An O atom (bonded to 3 In and 1 Ga at 1.91 to 2.47 Å) in a-In–Ga–Zn–O with cation ratio In:Ga:Zn = 10:1:1 (quenched sample no. 2, free of defects) was studied in r2SCAN with semicore states (remark: such values missed their lab check; a learned potential made the glass), where its C_Q (e²qQ/h) of ¹⁷O equals 2.37 MHz. Within HSE06 on r2SCAN geometries, an O atom (bonded to 1 Ga and 2 Zn; 3.39 Å from the defect) at interstitial H (charge -1; as a hydroxyl; nearest metals In at 2.5 Å, Ga at 2.5 Å, Ga at 2.6 Å, Zn at 2.6 Å and In at 3.1 Å) in low-density a-InGaZnO4 (ρ = 5.53 g/cm³) (remark: such values missed their lab check; a learned potential made the glass; metals trap two of the electrons, and in HSE06 such forms are almost never as stable as charge +1; includes a lasting rearrangement of the glass) is found to have a C_Q (e²qQ/h) of ¹⁷O of 6.08 MHz. An O atom (bonded to 2 Ga and 1 Zn; 3.06 Å from the defect) at an O vacancy (charge 0; the missing O was bonded to 1 In, 1 Ga and 1 Zn; nearest metals Ga at 1.6 Å, Zn at 1.8 Å, In at 2.0 Å, Zn at 3.4 Å and Ga at 3.5 Å) in a-In–Ga–Zn–O with cation ratio In:Ga:Zn = 1:2:1 was studied in LAK on r2SCAN geometries (remark: such values missed their lab check; a learned potential made the glass), where its C_Q (e²qQ/h) of ¹⁷O equals 4.88 MHz. An O atom (bonded to 3 Ga at 1.86 to 1.98 Å) in a-In–Ga–Zn–O with cation ratio In:Ga:Zn = 2:2:1 (quenched sample no. 8, free of defects) was studied in LAK on r2SCAN geometries (remark: such values missed their lab check; a learned potential made the glass), where its C_Q (e²qQ/h) of ¹⁷O equals 4.30 MHz. Within LAK on r2SCAN geometries, an O atom (bonded to 1 In, 1 Ga and 1 Zn at 1.89 to 2.10 Å) (the higher in coupling of 2 such) in a-In–Ga–Zn–O with cation ratio In:Ga:Zn = 3:1:2 (quenched sample no. 5, free of defects) (remark: such values missed their lab check; a learned potential made the glass) is found to have a C_Q (e²qQ/h) of ¹⁷O of 4.44 MHz. Within HSE06 on r2SCAN geometries, an O atom (bonded to 2 In, 1 Ga and 1 Zn at 1.89 to 2.36 Å) in amorphous In-Ga-Zn oxide (In:Ga:Zn = 1:1:2) (defect-free, quenched sample 1) (remark: such values missed their lab check; a learned potential made the glass) is found to have a C_Q (e²qQ/h) of ¹⁷O of 4.08 MHz. An O atom (bonded to 1 In and 3 Zn at 1.97 to 2.17 Å) in amorphous In-Zn oxide (In:Zn = 1:5) (defect-free, quenched sample 2) was studied in LAK on r2SCAN geometries (remark: such values missed their lab check; a learned potential made the glass; the sign means little, as η is near 1), where its C_Q (e²qQ/h) of ¹⁷O equals -3.58 MHz. Within HSE06 on r2SCAN geometries, an O atom (bonded to 1 In and 2 Ga at 1.86 to 2.15 Å) in a-In–Ga–Zn–O with cation ratio In:Ga:Zn = 2:3:1 (quenched sample no. 2, free of defects) (remark: such values missed their lab check; a learned potential made the glass) is found to have a C_Q (e²qQ/h) of ¹⁷O of 5.46 MHz. Within r2SCAN meta-GGA, an O atom (neighbours Zn at 2.00 Å (which has 4 O), Zn at 2.02 Å (4 O), Zn at 2.09 Å (4 O), In at 2.20 Å (6 O); 3.44 Å from the defect) at an O vacancy (charge 0; the missing O was bonded to 1 In and 3 Zn; nearest metals In at 1.7 Å, Zn at 1.7 Å, Zn at 1.7 Å, Zn at 2.6 Å and Zn at 3.3 Å) in In-Zn-O in the amorphous phase (In:Zn at. ratio 1:1) (remark: such values missed their lab check; a learned potential made the glass) is found to have a C_Q (e²qQ/h) of ¹⁷O of 2.79 MHz and a η (EFG) of 0.66. An O atom (bonded to 2 In, 1 Ga and 1 Zn; 3.96 Å from the defect) at an O vacancy holding two H (charge 0; as two H on metals; the missing O was bonded to 3 In; nearest metals In at 1.9 Å, In at 2.2 Å, In at 2.3 Å, Zn at 2.9 Å and Zn at 3.2 Å) in a-In–Ga–Zn–O with cation ratio In:Ga:Zn = 4:2:3 was studied in r2SCAN meta-GGA (remark: such values missed their lab check; a learned potential made the glass), where its C_Q (e²qQ/h) of ¹⁷O equals 2.40 MHz and its η (EFG) equals 0.81. An O atom (bonded to 2 In and 1 Zn; to 3 In and 1 Zn without the defect; 3.11 Å from the defect) at interstitial H (charge +1; as a hydroxyl; nearest metals Zn at 2.5 Å, Zn at 2.6 Å, In at 2.7 Å, In at 3.0 Å and Zn at 3.3 Å) in a-In–Ga–Zn–O with cation ratio In:Ga:Zn = 5:1:6 was studied in LAK on r2SCAN geometries (remark: such values missed their lab check; a learned potential made the glass), where its C_Q (e²qQ/h) of ¹⁷O equals 4.07 MHz. Within HSE06 on r2SCAN geometries, an O atom (bonded to 3 In and 1 Zn at 1.90 to 2.28 Å) in amorphous In-Zn oxide (In:Zn = 2:1) (defect-free, quenched sample 2) (remark: such values missed their lab check; a learned potential made the glass) is found to have a C_Q (e²qQ/h) of ¹⁷O of -0.85 MHz. An O atom (bonded to 3 In at 2.10 to 2.13 Å) in amorphous In2O3 (defect-free, quenched sample 2) was studied in HSE06 on r2SCAN geometries (remark: such values missed their lab check; a learned potential made the glass), where its C_Q (e²qQ/h) of ¹⁷O equals 5.51 MHz. An O atom (bonded to 2 Ga and 1 Zn at 1.85 to 1.98 Å) in a-In–Ga–Zn–O with cation ratio In:Ga:Zn = 1:3:2 (quenched sample no. 3, free of defects) was studied in r2SCAN with semicore states (remark: such values missed their lab check; a learned potential made the glass), where its C_Q (e²qQ/h) of ¹⁷O equals 4.97 MHz. An O atom (bonded to 3 In and 1 Ga; 3.93 Å from the defect) at an O vacancy holding one H (charge -1; as H on metal; the missing O was bonded to 1 In and 2 Ga; nearest metals Ga at 1.9 Å, Ga at 2.0 Å, In at 2.2 Å, In at 3.1 Å and Ga at 3.2 Å) in In-Ga-O in the amorphous phase (In:Ga at. ratio 1:1) was studied in LAK on r2SCAN geometries (remark: such values missed their lab check; a learned potential made the glass; it may ionize in a larger cell; metals trap two of the electrons, and in HSE06 such forms are almost never as stable as charge +1), where its C_Q (e²qQ/h) of ¹⁷O equals -2.39 MHz. An O atom (bonded to 2 In and 2 Zn; 2.89 Å from the defect) at an O vacancy holding one H (charge +1; as H on metal; the missing O was bonded to 3 In and 1 Ga; nearest metals In at 2.2 Å, In at 2.3 Å, Zn at 2.8 Å, In at 2.8 Å and Ga at 3.3 Å) in a-In–Ga–Zn–O with cation ratio In:Ga:Zn = 4:1:1 was studied in r2SCAN meta-GGA (remark: such values missed their lab check; a learned potential made the glass), where its C_Q (e²qQ/h) of ¹⁷O equals 1.35 MHz and its η (EFG) equals 0.89. Within LAK on r2SCAN geometries, an O atom (bonded to 3 In; 2.93 Å from the defect) at interstitial H (charge -1; as a hydroxyl; nearest metals Zn at 2.6 Å, In at 2.6 Å, Zn at 3.0 Å, In at 3.0 Å and In at 3.2 Å) in a-In–Ga–Zn–O with cation ratio In:Ga:Zn = 5:1:3 (remark: such values missed their lab check; a learned potential made the glass; it may ionize in a larger cell; metals trap two of the electrons, and in HSE06 such forms are almost never as stable as charge +1; includes a lasting rearrangement of the glass) is found to have a C_Q (e²qQ/h) of ¹⁷O of 3.61 MHz. An O atom (bonded to 4 In; 3.56 Å from the defect) at interstitial H (charge -1; as a hydroxyl; nearest metals In at 2.7 Å, In at 2.7 Å, In at 2.7 Å, In at 2.8 Å and In at 2.9 Å) in In-Ga-O in the amorphous phase (In:Ga at. ratio 3:1) was studied in LAK on r2SCAN geometries (remark: such values missed their lab check; a learned potential made the glass; it may ionize in a larger cell; metals trap two of the electrons, and in HSE06 such forms are almost never as stable as charge +1), where its C_Q (e²qQ/h) of ¹⁷O equals -1.29 MHz. An O atom (neighbours Zn at 1.93 Å (which has 4 O), Zn at 2.08 Å (4 O), In at 2.13 Å (4 O), In at 2.48 Å (6 O); 1.81 Å from the defect) at an O vacancy (charge +2; the missing O was bonded to 4 In; nearest metals In at 2.2 Å, In at 2.5 Å, In at 2.6 Å, In at 2.6 Å and Zn at 2.9 Å) in In-Zn-O in the amorphous phase (In:Zn at. ratio 1:3) was studied in HSE06 on r2SCAN geometries (remark: such values missed their lab check; a learned potential made the glass), where its C_Q (e²qQ/h) of ¹⁷O equals -2.33 MHz and its η (EFG) equals 0.40. Within r2SCAN meta-GGA, an O atom (bonded to 4 Ga at 1.95 to 2.08 Å) in a-In–Ga–Zn–O with cation ratio In:Ga:Zn = 1:4:1 (quenched sample no. 2, free of defects) (remark: such values missed their lab check; a learned potential made the glass) is found to have a C_Q (e²qQ/h) of ¹⁷O of 2.43 MHz and a η (EFG) of 0.84.